{"compound": "clean (110) surface of tungsten", "system": "reaction Hf(MeCp)2Me2 → C14H19Hf* + H* (by C-H scission; Hf(MeCp)2Me2 = dimethylbis(methylcyclopentadienyl)hafnium) at a full inhibitor layer of butanethiol (bound by BuSH → C4H9S* + ½ H2; 6.1 per nm²), less one molecule per cell,, 1.48 nm² cell", "method": "r2SCAN+rVV10", "remark": "the reference layer relaxed to a lower form", "partial charge of the reacting C atom at the transition state from Bader analysis [e]": -0.16, "partial charge of the reacting H atom at the transition state from Bader analysis [e]": -0.21}
{"compound": "clean (0001) surface of ruthenium", "system": "reaction C7H18NSi* + H2O → SiMe3(NEt2) + OH* at a full inhibitor layer of (diethylamino)trimethylsilane (bound by SiMe3(NEt2) → SiC7H18N* + ½ H2; 1.9 per nm²), 1.57 nm² cell", "method": "r2SCAN+rVV10", "partial charge of the reacting C atom at the transition state from Bader analysis [e]": -1.18, "partial charge of the reacting N atom at the transition state from Bader analysis [e]": -1.42, "partial charge of the reacting O atom at the transition state from Bader analysis [e]": -1.15, "partial charge of the reacting H atom at the transition state from Bader analysis [e]": 0.47}
{"compound": "OH-terminated a-MoO₃ (4.1 OH/nm²) as a model for molybdenum native oxide", "system": "reaction C6H11* + H2O → C6H12O + H* at a full inhibitor layer of 3-hexyne (bound by hexyne + H* → C6H11*; 2.7 per nm²), 1.46 nm² cell", "method": "r2SCAN+rVV10", "remark": "an unconfirmed saddle; one patch of a glass that a learned potential made", "partial charge of the reacting C atom at the transition state from Bader analysis [e]": -0.39, "partial charge of the reacting H atom at the transition state from Bader analysis [e]": 0.59}
{"compound": "bare (100) face of TiN", "system": "reaction [C4H6O2]H* + RuO4 → [C4H6O2]ORuO2(OH)* at a full inhibitor layer of butanoic acid (bound by nPrCOOH → C4H7O2* + ½ H2; 5.6 per nm²), 1.78 nm² cell", "method": "r2SCAN+rVV10", "remark": "an unconfirmed saddle", "partial charge of the reacting C atom at the transition state from Bader analysis [e]": 0.00, "partial charge of the reacting H atom at the transition state from Bader analysis [e]": 0.55}